Computed values

FePd5 (space group Cmmm), (010) surface, 11.4 Å film
functional: DFT (r2SCAN)
magnetic moment: 0.88 μ_B/atom

orthorhombic CaAgGe2 (space group Pnma), (001)-oriented surface, 11.1 Å film
functional: DFT (r2SCAN)
near-Fermi-level density of states (DOS, window half-width ≈ 0.2 eV): 0.264 states/eV per atom

tetragonal CaRhPtGa2 (space group P4/nmm), (100)-oriented surface, 4.2 Å film
functional: hybrid DFT (HSE06)
remark: doubtful: it includes the strain energy of another functional's geometry
specific surface energy: 1.24 J/m²

tetragonal IrCo4 (space group I4/m), (100)-oriented surface, 8.4 Å film
functional: DFT (PBEsol)
specific surface energy: 3.04 J/m²

half-Heusler ZrIrAs, (110)-oriented surface, 8.6 Å film
functional: SevenNet-l3i5 (machine-learned potential)
specific surface energy: 1.28 J/m²

monoclinic Ga7AlN6P2 (space group Cm), substitutional S on the P site (S_P) (next to 1 Al and 3 Ga), 1 in 4
functional: SCAN+rVV10
remark: doubtful: it includes the strain energy of another functional's geometry
substitutional energy: -0.11 eV

tetragonal SrZn4Si3 (space group P4/mmm), substitutional Ba on the Sr site (Ba_Sr), 1 in 4
functional: DFT (PBEsol)
substitutional energy: -0.07 eV

MgMnCu2S4 (space group I-42m), (100) surface, 8.0 Å film
functional: DFT (PBEsol)
E_vac − E_CBM: 4.55 eV

tetragonal ZrIn2Ga (space group P4/mmm), neutral In-site vacancy (V_In), 32-atom cell, from the pure elements
functional: hybrid DFT (HSE06)
remark: doubtful: it includes the strain energy of another functional's geometry
E_f: 0.71 eV

tetragonal V2NiCu (space group P4/mmm), (110)-oriented surface, 5.3 Å film
functional: DFT (r2SCAN)
work function: 4.25 eV

monoclinic Sr2PbSnO6 (space group P2_1/c), (010)-oriented surface, 5.9 Å film
functional: DFT (PBEsol)
VBM depth below vacuum: 5.30 eV

tetragonal HfZr3CN3 (space group P4mm), neutral Zr on the Hf site (Zr_Hf), 32-atom cell
functional: DFT (r2SCAN)
near-Fermi-level density of states (DOS, window half-width ≈ 0.4 eV): 0.283 states/eV per atom

cubic YScAgIn (space group F-43m), neutral Y on the In site (Y_In), 32-atom cell
functional: DFT (r2SCAN)
average outward breathing displacement of the defect's nearest neighbours: 0.063 Å
maximum host-atom displacement Δr_max: 0.182 Å

tetragonal Ba8Ca (space group I4/mmm), (100)-oriented surface, 12.8 Å film
functional: HSE12s
remark: doubtful: it includes the strain energy of another functional's geometry
specific surface energy: 0.37 J/m²

stannite Cu2ZnSiTe4, substitutional Ni on the Zn site (Ni_Zn), 1 in 4
functional: MACE-MPA-0 (machine-learned potential)
substitutional energy: 0.86 eV

monoclinic Ag2InGaSe2Te2 (space group C2), (100)-oriented surface, 9.3 Å film
functional: r2SCAN+D4
remark: doubtful: the cells may differ in a second way, such as a distortion that only some of them made, so their differences needn't come from the stated change
calculated min. direct gap: 1.862 eV